According to r2SCAN meta-GGA, MgPt5 (space group Cmmm) has a formation energy of -0.4 eV/atom.

According to r2SCAN+rVV10, ClCuHgS (space group Pbam) has a formation energy of -0.5 eV/atom.

According to r2SCAN+rVV10, Cl6LuRb3 (space group R-3) has a formation energy of -2.5 eV/atom.

According to r2SCAN meta-GGA, CrNi3Te4 (space group P-43m) has a formation energy of -0.2 eV/atom.

According to r2SCAN meta-GGA, GaS5SbSr2 (space group Cmc21) has a formation energy of -1.4 eV/atom.

At the r2SCAN meta-GGA level, Ga3La2NiPd4 (space group P-4m2) shows a formation energy of -0.7 eV/atom.

According to r2SCAN meta-GGA, Al5Ga12Zn2 (space group C2/m) has a formation energy of 0.1 eV/atom.

According to r2SCAN+U, RbCo(SO4)2 (space group P-1) has a formation energy of -1.6 eV/atom.

According to r2SCAN meta-GGA, Au5In2 (space group C2/m) has a formation energy of -0.1 eV/atom.

At the r2SCAN+U+rVV10 level, Br6InMnRb2 (space group Fm-3m) shows a formation energy of -1.4 eV/atom.

According to r2SCAN meta-GGA, Ca3Ga3Ni (space group C2/m) has a formation energy of -0.5 eV/atom.

According to r2SCAN+rVV10, Rb2Ge2Se5 (space group C2/c) has a formation energy of -0.8 eV/atom.

According to r2SCAN+rVV10, Pb2S4Sn (space group Cmmm) has a formation energy of -0.5 eV/atom.

According to r2SCAN meta-GGA, Ni2P2Ta (space group P-3m1) has a formation energy of -0.7 eV/atom.

According to r2SCAN+rVV10, In4Bi (space group C2/m) has a formation energy of 0.0 eV/atom.

According to r2SCAN meta-GGA, PTaV2 (space group Cmcm) has a formation energy of -0.8 eV/atom.

At the r2SCAN+rVV10 level, C6H16Cl4CoN2 (space group C2/c) shows a formation energy of -0.4 eV/atom.

At the r2SCAN meta-GGA level, CeRhSi3 (space group I4mm) shows a formation energy of -0.9 eV/atom.

According to r2SCAN+rVV10, Tl2ZnCl2F2 (space group C2/m) has a formation energy of -1.8 eV/atom.

At the r2SCAN+rVV10 level, C2H11N9O8 (space group Cc) shows a formation energy of -0.4 eV/atom.

According to r2SCAN+U, FeLi3Mn2O6 (space group C2/m) has a formation energy of -2.1 eV/atom.

At the r2SCAN meta-GGA level, ZrTiPdCu (space group P4mm) shows a formation energy of -0.4 eV/atom.

At the r2SCAN meta-GGA level, Au2Ba3Si4 (space group C2/m) shows a formation energy of -0.6 eV/atom.

According to r2SCAN meta-GGA, Li3Zn2Sn4 (space group P63/mmc) has a formation energy of -0.3 eV/atom.

At the r2SCAN meta-GGA level, B3HfTi (space group Cmcm) shows a formation energy of -1.0 eV/atom.

According to r2SCAN+rVV10, AsSb4Te7 (space group P-3m1) has a formation energy of -0.1 eV/atom.

According to r2SCAN meta-GGA, Se24Ti13 (space group P-1) has a formation energy of -1.3 eV/atom.

According to r2SCAN+U+rVV10, Cl11PW4 (space group P1) has a formation energy of -0.9 eV/atom.

According to r2SCAN+rVV10, LaNp3Rb4Se8 (space group R-3m) has a formation energy of -1.9 eV/atom.

According to r2SCAN meta-GGA, InNdPt4 (space group F-43m) has a formation energy of -0.9 eV/atom.

At the r2SCAN meta-GGA level, CaGaSiZn2 (space group I-4m2) shows a formation energy of -0.3 eV/atom.

According to r2SCAN+rVV10, C6H2O2Cl4·3H2O (space group P-1) has a formation energy of -0.6 eV/atom.